Calculated properties

[r²SCAN ΔSCF on r²SCAN+rVV10 geometries] hydroxylated monoclinic HfO2(001), with 7.6 bridging OH per nm², C atom (bonded to O and 2 C, and to O of the surface) of intact adsorbed hexafluoroacetylacetone (enol), coverage 0.95 per nm² (remark: its lab check passed, but had no case like this; at best metastable, as a reacted form is lower): binding energy E_b of the carbon 1s level with respect to the vacuum level of the surface without adsorbates (calibrated to one measured line) = 294.11 eV
[r²SCAN ΔSCF on r²SCAN+rVV10 geometries] pristine Ru(0001), C atom (bonded to O and Cr; one of 3 alike) of intact adsorbed Cr(CO)6, adsorbate coverage of 0.99 per nm² (remark: its lab check passed, but had no case like this; at best metastable, as a reacted form is lower): E_B(C 1s) (E_F = 0, calibrated to one experimental line) = 286.09 eV
[HSE06 ΔSCF on r²SCAN+rVV10 geometries] SiO2(101) (α-cristobalite, single SiOH: 4.9 nm⁻²), C atom (in C7H9MgO3; bonded to H and 2 C; C-C 1.37 to 1.44 Å) of the adsorbed product of the step O-Mg(EtCp)* + O3 → O-Mg(EtCpO3)* (earlier: Mg(EtCp)2 binds at O-H and loses EtCp as EtCpH), adsorbate coverage of 0.61 per nm² (remark: its lab check passed, but had no case like this; the product may have lower forms): binding energy E_b of the carbon 1s level with respect to the vacuum level of the surface without adsorbates (calibrated to one measured line) = 290.18 eV
[r²SCAN ΔSCF on r²SCAN+rVV10 geometries] pristine Cu(111), C atom (in C8H13Pt; bonded to 3 C and Pt) of the adsorbed product of the step Pt(MeCp)Me3 → Pt(MeCp)Me2* + Me*, adsorbate coverage of 1.14 per nm² (remark: its lab check passed, but had no case like this; the product may have lower forms): E_B(C 1s) (E_F = 0, calibrated to one experimental line) = 284.98 eV
[r²SCAN ΔSCF on r²SCAN+rVV10 geometries] hydroxylated monoclinic ZrO2(-111) surface (4.5 bridging OH/nm²), C atom (bonded to 2 O and C, and to O of the surface) of intact adsorbed CF3COOH, adsorbate coverage of 0.75 per nm² (remark: its lab check passed, but had no case like this; at best metastable, as a reacted form is lower; a bond of the surface opens): binding energy E_b of the carbon 1s level with respect to the vacuum level of the surface without adsorbates (calibrated to one measured line) = 294.15 eV
[r²SCAN ΔSCF on r²SCAN+rVV10 geometries] hydroxylated α-Al2O3(0001) surface with 15.3 bridging OH groups per nm², C atom (in a molecule with no bond to the surface; bonded to 2 H and 2 C; one of 2 alike) of intact adsorbed Ru(EtCp)2, adsorbate coverage of 0.73 per nm² (remark: its lab check passed, but had no case like this): binding energy E_b of the carbon 1s level with respect to the vacuum level of the surface without adsorbates (calibrated to one measured line) = 289.69 eV
[RPBE ΔSCF on r²SCAN+rVV10 geometries] pristine W(110), C atom (bonded to 3 H and C) of intact adsorbed Si(nPr)Cl3, adsorbate coverage of 0.88 per nm² (remark: its lab check passed, but had no case like this; at best metastable, as a reacted form is lower): E_B(C 1s) (E_F = 0, calibrated to one experimental line) = 284.79 eV
[HSE06 ΔSCF on r²SCAN+rVV10 geometries] hydroxylated anatase TiO2 (001) facet with 4.7 singly coordinated OH groups per nm², C atom (in C7H18NSi, which has no bond to the surface; bonded to 2 H, N and C; one of 2 alike) of reacted trimethyl(pyrrolidino)silane (turned into C7H18NSi (with H from the slab, with no bond to the surface)), adsorbate coverage of 0.78 per nm² (remark: its lab check passed, but had no case like this; the real surface's full reconstruction is left out; other products may be lower): binding energy E_b of the carbon 1s level with respect to the vacuum level of the surface without adsorbates (calibrated to one measured line) = 292.09 eV
[PBEsol ΔSCF on r²SCAN+rVV10 geometries] pristine Mo(110), C atom (bonded to 3 H and Hf, and to 3 Mo of the surface) of intact adsorbed Hf(MeCp)2Me(OMe), adsorbate coverage of 0.65 per nm² (remark: its lab check passed, but had no case like this; partly dissociated, with a bond stretched by over 18%; at best metastable, as a reacted form is lower): E_B(C 1s) (E_F = 0, calibrated to one experimental line) = 285.03 eV
[PBEsol ΔSCF on r²SCAN+rVV10 geometries] Cl-terminated Si0.5Ge0.5(100)-(2×1) (one Cl per dimer atom), C atom (in C6H16NSi; bonded to H, N and 2 C; one of 2 alike) of reacted SiH3(NiPr2) (split into C6H16ClNSi (with Cl from the slab, with no bond to the surface) and H (on Ge)), adsorbate coverage of 0.82 per nm² (remark: its lab check passed, but had no case like this; one random arrangement of the alloy; other products may be lower): binding energy E_b of the carbon 1s level with respect to the vacuum level of the surface without adsorbates (calibrated to one measured line) = 291.00 eV
[PBEsol ΔSCF on r²SCAN+rVV10 geometries] pristine Al(111), C atom (in C12H10Co2O6; bonded to 3 H and C; one of 3 alike) of reacted dicobalt hexacarbonyl tert-butylacetylene (rearranged), adsorbate coverage of 0.91 per nm² (remark: its lab check passed, but had no case like this; other products may be lower; the hole is probably overscreened in this small cell; a charge-transfer final state, so the main line may lie higher): E_B(C 1s) (E_F = 0, calibrated to one experimental line) = 285.14 eV
[r²SCAN ΔSCF on r²SCAN+rVV10 geometries] Ge(100)-(2×1), with one OH and one H on each dimer, and every OH on the same side of the row, C atom (in C4H12NSi; bonded to 2 H, N and C; one of 2 alike) of the adsorbed product of the step O-H* + SiH2(NEt2)2 → O-SiH2(NEt2)* + HNEt2, coverage 0.78 per nm² (remark: its lab check passed, but had no case like this; the product may have lower forms): binding energy E_b of the carbon 1s level with respect to the vacuum level of the surface without adsorbates (calibrated to one measured line) = 290.50 eV
[RPBE ΔSCF on r²SCAN+rVV10 geometries] bare, unpassivated (100) TiN, C atom (in C4H10N; bonded to 2 H, N and C; one of 2 alike) of the adsorbed product of the step SiH2(NEt2)2 → SiH2(NEt2)* + NEt2*, adsorbate coverage of 0.86 per nm² (remark: its lab check passed, but had no case like this; the program warned about the relaxation's electronic state; the product may have lower forms; the hole is probably overscreened in this small cell): E_B(C 1s) (E_F = 0, calibrated to one experimental line) = 286.24 eV
[r²SCAN ΔSCF on r²SCAN+rVV10 geometries] bare diamond(100), with symmetric dimers (2×1), C atom (in CH3; bonded to 3 H, and to C of the surface) of reacted SiMe3Cl (split into C2H6ClSi (on C) and CH3 (on C)), coverage 0.99 per nm² (remark: its lab check passed, but had no case like this; other products may be lower): binding energy E_b of the carbon 1s level with respect to the vacuum level of the surface without adsorbates (calibrated to one measured line) = 289.83 eV, C 1s binding energy shift relative to the substrate peak = -1.12 eV, initial-state component of the C 1s binding energy shift with respect to the substrate line = -1.86 eV, final-state (screening) contribution to the C 1s binding energy shift from the substrate line = 0.74 eV
[PBEsol ΔSCF on r²SCAN+rVV10 geometries] bare cubic TaN(100), distorted, C atom (bonded to 3 H and C; one of 2 alike) of intact adsorbed acetone, coverage 0.65 per nm² (remark: its lab check passed, but had no case like this; the thin slab distorts; the surface is metastable, as it has a lower form; the slab is probably too thin, so it may be 0.4 eV off): E_B(C 1s) (E_F = 0, calibrated to one experimental line) = 284.65 eV
[HSE06 ΔSCF on r²SCAN+rVV10 geometries] bare, unpassivated (10-10) GaN, C atom (bonded to H and 2 C; C-C 1.38 to 1.43 Å) of intact adsorbed Pt(MeCp)Me3, adsorbate coverage of 1.01 per nm² (remark: its lab check passed, but had no case like this; partly dissociated, with a bond stretched by over 18%; at best metastable, as a reacted form is lower): binding energy E_b of the carbon 1s level with respect to the vacuum level of the surface without adsorbates (calibrated to one measured line) = 289.22 eV